First-principles data

- β-ZrF4(-111), reaction Zr* + 4 F* + HBr(g) → Zr vacancy + ZrF3Br(g) + HF(g) at a top Zr atom (originally bonded to 6 F), 1.80 nm² cell: rev-vdW-DF2//r2SCAN+rVV10 (remark: r2SCAN+rVV10 missed its lab check on which materials etch) ΔE<sub>rxn</sub> per atom removed (overall reaction) 2.25 eV
- amorphous Al<sub>2</sub>O<sub>3</sub> film surface carrying 7.2 fluorine atoms per nm², reaction Al* + 3 F* + 3 C2H6(g) → Al vacancy + Al(C2H5)3(g) + 3 HF(g) at a top Al atom (originally bonded to 2 O and 2 F), cell area 1.11 nm²: ωB97M-V//r2SCAN+rVV10 (remark: r2SCAN+rVV10 missed its lab check on which materials etch; one patch of a glass that a learned potential made; the surface is metastable, as it has a lower form) ΔE<sub>rxn</sub> per atom removed (overall reaction) 9.23 eV
- GaF<sub>3</sub>(s) (R-3c), etch reaction GaF3(s) + NH3(g) → GaF3(NH3)(g): ωB97M-V//r2SCAN+rVV10 (remark: only r2SCAN+rVV10 has a lab check's verdict) ΔE<sub>rxn</sub> per atom removed (overall reaction) 1.09 eV
- clean a-HfO<sub>2</sub>, reaction Hf* + 4 Hhfac(g) → Hf vacancy holding 4 H + Hf(hfac)4(g) at a top Hf atom (originally bonded to 5 O), cell area 1.19 nm²: ωB97M-V//r2SCAN+rVV10 (remark: r2SCAN+rVV10 missed its lab check on which materials etch; one patch of a glass that a learned potential made) ΔE<sub>rxn</sub> per atom removed (overall reaction) -4.69 eV
- fluorine-terminated bixbyite-type In<sub>2</sub>O<sub>3</sub>(111) with a F surface density of 3.4 nm⁻², reaction In* + 3 F* + pyridine(g) → In vacancy + InF3(py)(g) (py = pyridine) at a top In atom (originally bonded to 3 O and 3 F), cell area 1.78 nm²: r2SCAN+rVV10 (remark: not checked against measurements) ΔE<sub>rxn</sub> per atom removed (overall reaction) 4.97 eV
- α-AlF3(11-20), reaction Al* + 3 F* + 2 H(Me2amd)(g) → Al vacancy + AlF(Me2amd)2(g) + 2 HF(g) (Me2amd = N,N'-dimethylacetamidinate) at a top Al atom (originally bonded to 5 F), 1.39 nm² cell: r2SCAN+rVV10 (remark: this method missed its lab check on which materials etch) ΔE<sub>rxn</sub> per atom removed (overall reaction) 4.48 eV
- NiCl<sub>2</sub> (10-14) with one NiCl<sub>2</sub> unit added, reaction Ni* + 2 Cl* + 2 Hhfac(g) → Ni(hfac)2(g) + 2 HCl(g) at the added Ni atom (originally bonded to 4 Cl), cell area 1.44 nm²: HSE06-D3(BJ)//r2SCAN+rVV10 (remark: r2SCAN+rVV10 missed its lab check on which materials etch; a structure isn't fully relaxed; another spin state is close in energy) ΔE<sub>rxn</sub> per atom removed (overall reaction) 0.99 eV
- bulk ZnO (P63mc), etch reaction ZnO(s) + 2 CH3SH(g) → Zn(SCH3)2(g) + H2O(g): RPBE//r2SCAN+rVV10 (remark: only r2SCAN+rVV10 has a lab check's verdict) ΔE<sub>rxn</sub> per atom removed (overall reaction) 0.01 eV